Task: estimate the r2SCAN meta-GGA result for VFe2Al [P4/mmm].
Answer: heat of formation -0.20 eV atom⁻¹

Task: estimate the HSE06 hybrid DFT result for Ti2V4MoWC4 [Cm].
Answer: heat of formation -0.58 eV atom⁻¹

Q: What does r2SCAN meta-GGA give for Ba4CuAgSc2O8 [I4/mmm]?
A: The heat of formation is -2.14 eV atom⁻¹.

Q: What does PBEsol+D3(BJ) give for Sn2ZnO2Cl2 [C2/m] (remark: doubtful: it includes the strain energy of another functional's geometry)?
A: The heat of formation is -1.38 eV atom⁻¹.

Q: What does r²SCAN+D3(BJ) give for C26H10N4S4 [P-1]?
A: The heat of formation is 0.13 eV atom⁻¹.

Task: estimate the rSCAN result for TaSi3CGe3 [P3m1] (remark: doubtful: it includes the strain energy of another functional's geometry).
Answer: heat of formation 0.19 eV atom⁻¹

Q: What does DFT-LDA give for MnTiCl6 [R-3] (remark: doubtful: it includes the strain energy of another functional's geometry)?
A: The heat of formation is -1.45 eV atom⁻¹.

Q: What does GAM give for CaFeOTe [Cmcm] (remark: doubtful: it includes the strain energy of another functional's geometry)?
A: The heat of formation is -1.04 eV atom⁻¹.

Task: estimate the r²SCAN+rVV10 result for Sn4SiC5 [R3m].
Answer: heat of formation 1.23 eV atom⁻¹

Q: What does DFT (PBEsol) give for LiNi2 [Imma]?
A: The heat of formation is 0.05 eV atom⁻¹.

Q: What does r2SCAN meta-GGA give for Pd4AgCuAl2 [R-3m] (remark: doubtful: it includes the strain energy of another functional's geometry)?
A: The heat of formation is -0.57 eV atom⁻¹.

Q: What does PET-OMat-S (machine-learned potential) give for Ni5CuIn9 [P31m]?
A: The heat of formation is -0.14 eV atom⁻¹.

Q: What does DFT (PBEsol) give for Ti5Pd2 [I4/mmm]?
A: The heat of formation is -0.28 eV atom⁻¹.

Task: estimate the MS1 result for Sn4Ge4SeSTe6 [P-1] (remark: doubtful: it includes the strain energy of another functional's geometry).
Answer: heat of formation -0.14 eV atom⁻¹

Task: estimate the r2SCAN meta-GGA result for PbCd2Se3 [P3m1].
Answer: heat of formation -0.63 eV atom⁻¹

Task: estimate the r2SCAN meta-GGA result for CrV2MoO6 [R3] (remark: doubtful: it includes the strain energy of another functional's geometry).
Answer: heat of formation -2.32 eV atom⁻¹

Q: What does PET-OMat-S (machine-learned potential) give for Cd8Cu [C2/m]?
A: The heat of formation is 0.02 eV atom⁻¹.

Task: estimate the DFT (PBEsol) result for Nb3MoN2 [P3m1].
Answer: heat of formation -0.77 eV atom⁻¹

Q: What does AM05 give for HfNi4Hg [F-43m]?
A: The heat of formation is -0.38 eV atom⁻¹.

Q: What does DFT (PBEsol) give for Ag2HgGeO4 [Ama2]?
A: The heat of formation is -0.67 eV atom⁻¹.

Q: What does RPA@r²SCAN give for Ti6Sc2N [P-3m1]?
A: The heat of formation is -0.38 eV atom⁻¹.

Task: estimate the r2SCAN meta-GGA result for Ta2NbSiC4 [P3m1].
Answer: heat of formation -0.09 eV atom⁻¹

Q: What does DFT-LDA give for GaInN2 [P-3m1] (remark: doubtful: it includes the strain energy of another functional's geometry)?
A: The heat of formation is -0.37 eV atom⁻¹.

Task: estimate the r2SCAN meta-GGA result for CoNiPd2 [P-6m2] (remark: doubtful: it includes the strain energy of another functional's geometry).
Answer: heat of formation 0.09 eV atom⁻¹